Computed values

Within r2SCAN, Ca2Mn2P2N in #12 is found to have a density of electronic states at εF of 0.19 per eV per atom.

Within r2SCAN, Ca4ZnAl in P4/mmm is found to have a density of electronic states at εF of 0.75 per eV per atom.

Within r2SCAN, CaNiRhP2 in #119 is found to have a density of electronic states at εF of 0.53 per eV per atom.

V12Ga3Si in #47 was studied in r2SCAN, where its density of electronic states at εF equals 1.19 per eV per atom.

Within r2SCAN+rVV10, Cs2CrSe3 in Cmcm is found to have a density of electronic states at εF of 0.41 per eV per atom.

MgV6Ge6 in #191 was studied in r2SCAN, where its density of electronic states at εF equals 0.41 per eV per atom.

Zr3Ni4As4 in #6 was studied in r2SCAN, where its density of electronic states at εF equals 0.20 per eV per atom.

MgAu5 in #189 was studied in r2SCAN, where its density of electronic states at εF equals 0.26 per eV per atom.